[PBE+D3(BJ)] WSSe in R3m, rhombohedral, 2D sheet, N = 2 layers: effective mass of electrons = 0.61 m_e
[WC] ordered Mg0.25Zn0.75Se in P-43m, cubic: effective mass of electrons = 0.11 m_e
[DFT (PBE)] GeHf2N4 in Pm, monoclinic (remark: doubtful): effective mass of electrons = 0.42 m_e
[PBE+D3(BJ)] BiSbS2I2 in Pmn2_1, orthorhombic, 2D sheet, 1 ML: effective mass of electrons = 0.27 m_e